First-principles data

Q: What does ωB97M-V/SMD//B3LYP-D4 give for Si-H bond cleavage in SiH(GeH3)F-H (SiGe cluster model) by aqueous OH⁻ (explicit solvation by 3 further H2O, 1 mol dm⁻³ etchant, by an associative mechanism) (remark: this method missed its lab check; no saddle was found, so a constrained structure stands in for it)?
A: The free energy of the second transition state (Si–H bond breaking) relative to the isolated reactants at 25 °C is 20.3 kJ mol⁻¹.

Q: What does r²SCAN on r²SCAN+rVV10 geometries give for a B atom (in BH2; bonded to 2 H, and to O of the surface) of reacted B2H6 (split into BH2 (on Hf and O) and BH4 (on Hf)) on bare, unpassivated (001) surface of the monoclinic polymorph of HfO2 (surface coverage 0.95 nm⁻²) (remark: the surface is metastable, as it has a lower form; other products may be lower)?
A: The ground-state QTAIM charge of B is 2.02 e, the Q_Bader of B (final state, incl. core-hole charge) is 0.75 e and the change in adsorbate Bader electron population from the ground state to the core-hole state (overestimates electron transfer) is 0.60.

Task: estimate the DD-r²SCAN result for the Sn_Si–Li_i complex in quartz (SiO2) [P3221, No. 154] (most stable geometry for each charge state) (remark: not checked against measurements).
Answer: (0/+1) level relative to the valence band maximum 6.61 eV, pressure coefficient of the (+1/0) charge transition level with respect to the valence band edge 120 meV/GPa and pressure derivative of the (+1/0) level depth below the conduction-band minimum 9 meV/GPa

Q: What does r²SCAN+rVV10//rev-vdW-DF2 give for the reaction Ru(acac)2(CO)2* → Ru(acac)(CO)2* + acac* on Ru(10-15) precovered with 1.2 acac per nm² (1.69 nm² cell, acac: acetylacetonate) (remark: the same calculation in rev-vdW-DF2 missed its lab check on clean surfaces' barriers; the clean surface was searched harder than the layer; DFT didn't follow the whole path; it binds differently on the clean surface; the clean surface's value is doubtful)?
A: The ΔΔE_TS (covered − clean, each vs. gas phase) is 0.97 eV.

Q: What does r²SCAN with a full core hole give for an O atom (neighbours Ga at 1.82 Å (which has 4 O), Ga at 1.90 Å (4 O), In at 2.14 Å (5 O)) in amorphous indium-gallium oxide (1:5 In:Ga) (quenched, defect-free, sample ID 8, 1 eV broadening applied, energy calibrant: measured ZnO peak) (remark: not checked against measurements; a learned potential made the glass)?
A: The X-ray absorption cross-section σ at O K-edge peak 1 of 4 is 0.94 Mb, the O K-edge XAS peak cross-section (peak 2 of 4) is 1.25 Mb, the maximum cross-section of the 3rd of 4 peaks in the O K-edge absorption spectrum is 0.57 Mb and the absolute height of the 4th of 4 oxygen K-edge XAS peaks is 0.37 Mb.

Task: estimate the transition-state theory on ωB97M-V//r²SCAN+rVV10 result for the reaction O-H* + Ti(NMe2)4 → O-Ti(NMe2)3* + HNMe2 (first ligand exchange) on 4H-SiC(0001) saturated with OH, one on every outermost Si atom (lateral cell area of 0.98 nm²) (remark: r2SCAN+rVV10 missed its lab check on barriers; on the hexagonally stacked one of this polytype's two terraces).
Answer: log10 k_ads→TS (k in s⁻¹) at 100 °C 9.1, log10 k_ads→TS (k in s⁻¹) at 200 °C 9.8, log10 k_ads→TS (k in s⁻¹) at 300 °C 10.2 and log10 k_ads→TS (k in s⁻¹) at 400 °C 10.5

Q: What does GGA-PBEsol give for Ba-doped rock-salt CaO (4 Ba replacing Ca in 16 formula units) (single stress-free SQS, space group P1, pseudocubic axes a ≤ b ≤ c, single-domain response at 0 K and constant strain) (remark: the same calculation in r2SCAN+rVV10 missed its lab check)?
A: The mean static relative permittivity is 25.8, the static k-value in the a direction is 27.3, the static εr along b is 25.9 and the εc(0) is 24.1.

Q: What does r²SCAN give for an In atom (bonded to 6 O; 3.98 Å from the defect) at an O vacancy holding one H (charge +1; as H on metal; the missing O was bonded to 1 In, 1 Ga and 2 Zn; nearest metals Zn at 1.8 Å, Zn at 1.9 Å, In at 2.2 Å, Ga at 2.3 Å and Zn at 3.4 Å) in amorphous oxide with a metal composition of In:Ga:Zn = 2:1:3 (remark: such values missed their lab check, which had only other elements; a learned potential made the glass)?
A: The nuclear quadrupole interaction constant C_Q(¹¹⁵In) is 216 MHz and the η (EFG) is 0.32.

Task: estimate the PBEsol on r²SCAN geometries result for Fe_i in tetragonal Mo2N [I41/amd, No. 141] (remark: not checked against measurements; the host's order may not be its lowest; the perfect host can distort, which makes this less sure).
Answer: solution energy of Fe relative to bulk Fe 3.12 eV

Task: estimate the DD-r²SCAN result for Hg_Al in alpha-Al2O3 (total magnetic moment 2 μB for q = +1 and 1 μB for q = 0) (remark: such values missed their lab check).
Answer: relaxation energy in charge state +1, from the equilibrium geometry of charge state 0 1.06 eV, Huang–Rhys factor in charge state +1, starting from the geometry of charge state 0 22, effective vibrational quantum ħΩ at charge +1 along the generalized coordinate Q between charge states +1 and 0 37 meV, relaxation energy in charge state 0, from the equilibrium geometry of charge state +1 1.15 eV, Huang–Rhys factor in charge state 0, starting from the geometry of charge state +1 24 and effective vibrational quantum ħΩ at charge 0 along the generalized coordinate Q between charge states +1 and 0 37 meV

Q: What does r²SCAN+rVV10 give for the reaction Si-N + H2 → Si-H + H-N of one molecule with one Si-N bond in hydrogenated a-SiCN containing 21 atom % H (Si46N32C26H28 supercell) (at one 1.87 Å bond picked for a low transition state, with the attacked Si bonded to 3 N and 1 C, and the leaving N to 3 Si at angles of 108° and 133° to the bond, in the product) (remark: the glass is a bond-switching model)?
A: The distance between the attacked Si and the leaving N is 2.91 Å, the Si(attacked)–H(attacking, from the molecule) distance is 1.49 Å, the H···H distance (attacking atom of the molecule to transferred atom) is 1.50 Å and the separation between the departing nitrogen and the hydrogen being transferred is 1.02 Å.

Task: estimate the RPBE on r²SCAN geometries result for Sb_Al in cubic AuAl2 [Fm-3m, No. 225] (remark: not checked against measurements).
Answer: Sb impurity formation energy, referenced to bulk Sb and bulk Al 1.36 eV

Task: estimate the HSE result for a Si dangling bond back-bonded to three O atoms near the interface of SiO2 on Si0.75Ge0.25(001) strained to Si (3.6 Å into the amorphous SiO2 from interface 2, total charge 0, reaction: Si• + H2O → Si-OH + H) (remark: one path at one site in one model; the bonds that change differ from those named; the released atom ends up bonded, not free; not checked against measurements).
Answer: ΔETS vs. DB⁰ + H2O(g) 0.40 eV and EFS − E(DB⁰) − E(H2O, gas) -1.58 eV

Task: estimate the r²SCAN ΔSCF on r²SCAN+rVV10 geometries result for a Cl atom (bonded to Ga of the surface; accepting an H bond from O) of reacted SiMe3Cl (split into C3H10OSi (with OH from the slab, with no bond to the surface) and Cl (on Ga)) on GaN(10-10) surface with every topmost Ga capped by one OH and every topmost N by one H (surface coverage 1.01 nm⁻²) (remark: not checked against measurements; other products may be lower).
Answer: core-level shift (CLS) of Cl 2p3/2 with respect to Cl bound to Si in the free chlorotrimethylsilane molecule -1.41 eV, initial-state part of the Cl 2p3/2 shift (relative to Cl bonded to Si in gaseous SiMe3Cl) 0.23 eV and final-state (screening) part of the Cl 2p3/2 shift (relative to Cl bonded to Si in gaseous SiMe3Cl) -1.64 eV

Q: What does r²SCAN+rVV10//rev-vdW-DF2 give for the reaction HCO* → CH* + O* on Si-terminated ZrSi2(021) (axes c < a < b) (remark: the same calculation in rev-vdW-DF2 missed its lab check; no saddle was found on the path)?
A: The proposed-path barrier height above the adsorbed initial state is 0.63 eV.

Task: estimate the r²SCAN result for a freestanding 2.91-nm-thick (110)-oriented thin film of cubic OsSi [Pm-3m, No. 221] (number of atomic layers N = 14) (remark: not checked against measurements).
Answer: excess energy with respect to bulk at 0 K 0.101 eV/atom and excess energy per unit nominal surface area at 0 K 1.86 J/m^2

Q: What does rev-vdW-DF2 give for the reaction Al(C2H5)2(EtCp)* → Al(C2H5)(EtCp)* + C2H5* on Al-terminated Ni2Al3(10-11) (remark: this method missed its lab check; an adsorbate's ring lies on the surface, and has nearly left its metal)?
A: The activation energy (Ea) relative to the adsorbed reactant state is 0.76 eV.

Task: estimate the r²SCAN+rVV10//rev-vdW-DF2 result for the decomposition of chemisorbed or physisorbed SiCl2I to surface-bound SiCl2 and I on Co/Si-terminated CoSi2(110) (remark: the same calculation in rev-vdW-DF2 missed its lab check; the top lies below the separated reactants or products).
Answer: activation energy (Ea) relative to the adsorbed reactant state -0.02 eV

Q: What does r²SCAN+rVV10 give for a lone Fe ad-atom on Nb(110) (remark: this method missed its lab check on barriers; functionals disagree on its spin)?
A: The lowest hopping diffusion barrier is 0.286 eV.

Task: estimate the PBEsol on HSE06 geometries result for Ni_La in hexagonal La2O3 [P-3m1, No. 164] (charge +1, spin 2, about Cs symmetry, nucleus: La with 7 O at 2.35 to 2.79 Å, 3.93 Å from the atom with the most spin, mean of 2 alike) (remark: a lower, rearranged state exists).
Answer: atomic spin population (Voronoi partitioning) 0.008 electrons

Q: What does LC-ωPBE-D3(BJ)/SMD//B3LYP-D4 give for OH⁻-mediated In–As bond scission in the InAs model cluster In(OH)2(H2O)-AsH2 in water (hydrolysis reaction, 4 additional explicit waters, etchant concentration 1 mol/L) (remark: this method missed its lab check; the metal has fewer neighbors than in many solids, so may react far more easily than its film; the metal may hold too few waters; ωB97M-V's barriers on metals are below measured ones)?
A: The activation free energy at 25 °C (largest rise from the reactants or any earlier minimum) is 105.1 kJ mol⁻¹ and the decadic logarithm of the Eyring–Polanyi rate per bond in s⁻¹ at 25 °C with etchant at 1 mol dm⁻³ is -5.6.

Q: What does DD-PBE0 on HSE06 geometries give for Pt_Ge in diamond-cubic Ge (at the measured lattice, charge -1, spin 1/2, about Cs symmetry, nucleus: Ge with 4 Ge at 2.45 to 2.49 Å, 3.85 Å from the atom with the most spin, mean of 2 alike) (remark: sensitive to the k-mesh)?
A: The atomic spin population (Voronoi partitioning) is 0.018 electrons.

Task: estimate the LAK ΔSCF on r²SCAN geometries result for an O atom (neighbours In at 2.06 Å (which has 4 O), In at 2.15 Å (6 O), In at 2.29 Å (6 O); 2.64 Å from the defect) at interstitial H (charge -1; as H on metal; nearest metals Zn at 1.8 Å, In at 2.0 Å, In at 2.1 Å, Zn at 2.9 Å and Zn at 2.9 Å) in amorphous indium-zinc oxide (1:2 In:Zn) (remark: not checked against measurements; a learned potential made the glass; usually not the lowest form at this charge; includes a lasting rearrangement of the glass; without the cell's charged background, about 0.2 eV higher per unit of positive charge).
Answer: oxygen 1s core-level binding energy minus its mean value in the film without defects -0.76 eV

Task: estimate the optB88-vdW//rev-vdW-DF2 result for the reaction TiBr4* + SiI3* → TiBr3* + SiBrI3* on Si/Ti-terminated C54-TiSi2(131) (axes a < b < c) (remark: the same calculation in rev-vdW-DF2 missed its lab check; a reactant or product has no intact minimum; further bonds break past the saddle).
Answer: activation barrier from reactants adsorbed at infinite separation 0.94 eV